{"formula": "Cu (fcc) sigma-3 (111)[1-10] symmetric tilt grain boundary containing Te", "case": "substituting for Cu on the boundary plane, one solute atom per 0.66 nm²", "xc": "r²SCAN", "remark": "this method missed its lab check", "segregation energy from a substitutional site in bulk Cu (negative if bound) [eV]": 0.02}
{"formula": "one tin atom adsorbed on a 1T-phase PtSe₂ monolayer", "xc": "transition-state theory on rev-vdW-DF2 with r2SCAN+rVV10's prefactor", "remark": "the same calculation in r2SCAN+rVV10 missed its lab check on barriers", "rate per path of hopping in the easiest direction (25 °C) [s⁻¹]": 3.7e+09, "rate per path of hopping in the easiest direction (100 °C) [s⁻¹]": 1.3e+10, "rate per path of hopping in the easiest direction (250 °C) [s⁻¹]": 5.4e+10}
{"formula": "MgO", "sg": "Fm-3m", "case": "Li on Mg's site next to Na on Mg's site, charge -1, spin 1/2, about Cs symmetry, nucleus: Na with 6 O at 2.20 to 2.26 Å, part of the defect, 2.26 Å from the atom with the most spin", "xc": "PBEsol on HSE06 geometries", "remark": "HSE06, which gave the structure, may spread the hole too far; the isotropic part lacks core polarization", "isotropic ²³Na hyperfine coupling a [MHz]": -5.57, "axial ²³Na hyperfine coupling b (A∥ = a + 2b) [MHz]": 1.51}
{"formula": "amorphous indium gallium oxide with an atomic In:Ga ratio of 1:2", "case": "O atom (bonded to 1 In and 2 Ga; 3.14 Å from the defect) at an O vacancy holding one H (charge -1; as H on metal; the missing O was bonded to 3 Ga; nearest metals Ga at 1.9 Å, Ga at 2.2 Å, Ga at 2.5 Å, Ga at 2.5 Å and Ga at 2.9 Å)", "xc": "LAK on r2SCAN geometries", "remark": "such values missed their lab check; a learned potential made the glass; metals trap two of the electrons, and in HSE06 such forms are almost never as stable as charge +1; includes a lasting rearrangement of the glass", "quadrupole coupling C_Q of ¹⁷O [MHz]": -5.04}
{"formula": "SnAg₃", "sg": "Pmmn, #59", "case": "D0a, cell axes b < c < a, [001] uniaxial tensile loading, transverse and shear stresses relaxed", "xc": "r²SCAN", "transverse strain (perpendicular to the load and to [100], at 1% tensile strain) [%]": -0.4, "transverse strain (perpendicular to the load and to [100], at 2.5% tensile strain) [%]": -1.0, "transverse strain (perpendicular to the load and to [100], at 5% tensile strain) [%]": -2.0, "transverse strain (perpendicular to the load and to [100], at 7.5% tensile strain) [%]": -3.0, "transverse strain (perpendicular to the load and to [100], at 10% tensile strain) [%]": -3.9, "transverse strain (perpendicular to the load and to [100], at 12.5% tensile strain) [%]": -4.6}
{"formula": "amorphous indium zinc oxide with an atomic In:Zn ratio of 1:2", "case": "O atom (bonded to 2 In and 2 Zn; 3.42 Å from the defect) at an O vacancy with one H 2.5 Å away (charge -1; as H on metal; the missing O was bonded to 1 In and 3 Zn; the metals nearest to the vacant site are In at 1.6 Å, Zn at 1.8 Å, Zn at 1.8 Å, Zn at 2.1 Å and In at 3.4 Å)", "xc": "r²SCAN", "remark": "such values missed their lab check; a learned potential made the glass; it may ionize in a larger cell; metals trap two of the electrons, and in HSE06 such forms are almost never as stable as charge +1", "quadrupole coupling C_Q of ¹⁷O [MHz]": 2.02, "field-gradient asymmetry η": 0.77}
{"formula": "HfSiO4", "sg": "I41/amd", "case": "P on Si's site next to Si on Hf's site, in its lowest form at each charge", "xc": "DD-r2SCAN", "remark": "the supercell may bias an open shell's anisotropy; not checked against measurements", "lowest principal value of the elastic dipole (positive if it expands the crystal) (charge 0) [eV]": -7.9, "middle principal value of the elastic dipole (positive if it expands the crystal) (charge 0) [eV]": -2.3, "highest principal value of the elastic dipole (positive if it expands the crystal) (charge 0) [eV]": 4.7}
{"formula": "hexagonal lanthana", "sg": "P-3m1, #164", "case": "Y_La, charge +1, spin 1/2, about C1 symmetry, nucleus: O with 1 Y at 2.26 Å and 3 La at 2.38 to 2.52 Å, 2.96 Å from the atom with the most spin", "xc": "PBEsol on HSE06 geometries", "isotropic ¹⁷O hyperfine coupling a [MHz]": -5.16, "axial ¹⁷O hyperfine coupling b (A∥ = a + 2b) [MHz]": -14.0, "quadrupole coupling eQVzz/h of ¹⁷O [MHz]": -1.98, "net spin on the atom (in its Voronoi cell) [electrons]": 0.092}
{"formula": "purple gold", "sg": "Fm-3m, #225", "case": "isolated 1.7 nm thick (110) slab, 8-atomic-layer-thick film", "xc": "RPBE on rescaled r2SCAN geometries", "remark": "this method missed its lab check on elements' work functions", "work function [eV]": 4.42}
{"formula": "c-silicon", "case": "Coᵢ, charge 0, spin 1/2, about D3d symmetry, nucleus: Co with 6 Si at 2.33 Å, part of the defect and with the most spin", "xc": "PBEsol on HSE06 geometries", "remark": "transition-metal guests' couplings missed their lab check; not HSE06's ground state; another electronic state than HSE06's; not a gapped ground state in this method; the orbital term is left out, and may be large", "isotropic ⁵⁹Co hyperfine coupling a [MHz]": -70.7, "axial ⁵⁹Co hyperfine coupling b (A∥ = a + 2b) [MHz]": -17.4}
{"formula": "niobium mononitride", "sg": "P-6m2, #187", "case": "solute Re atoms, rich limits from the elemental reference phases or the onset of spontaneous vacancy formation, neglecting secondary compound phases", "xc": "r²SCAN", "remark": "not checked against measurements", "equilibrium activation energy of diffusion as an interstitial, from its most stable site (Nb-rich) [eV]": 11.13, "equilibrium activation energy of diffusion as an interstitial, from its most stable site (N-rich) [eV]": 13.78}
{"formula": "amorphous indium zinc oxide with an atomic In:Zn ratio of 1:5", "case": "O atom (bonded to 2 In and 1 Zn; 3.42 Å from the defect) at an O vacancy holding one H (charge -1; as H on metal; the missing O was bonded to 1 In and 3 Zn; nearest metals Zn at 1.9 Å, Zn at 2.0 Å, Zn at 2.1 Å, In at 2.6 Å and Zn at 3.1 Å)", "xc": "r²SCAN", "remark": "such values missed their lab check; a learned potential made the glass; metals trap two of the electrons, and in HSE06 such forms are almost never as stable as charge +1", "quadrupole coupling C_Q of ¹⁷O [MHz]": 5.37, "field-gradient asymmetry η": 0.15}